crystal, space group, case, method, remark, result, observed
KCrS2, R-3m, "(11-20) surface, 3.6 Å film", PBE, -, work function 3.0 eV, -
fluorite-type CoSi2, Fm-3m, "(111) surface, 12.4 Å film", r²SCAN, -, work function 5.2 eV, CoSi2 (Fm-3m): work function = 4.4 eV (approximate mid-value of reported values)
NbMoN2, Pmm2, -, r2SCAN+rVV10, -, density of states within about 0.4 eV of the Fermi level 0.377 states/eV per atom, -
Hf2Se3S, Cm, -, PBEsol, doubtful: the gap is so narrow that the bands may be inverted, mean electron mass 0.40 m_e, -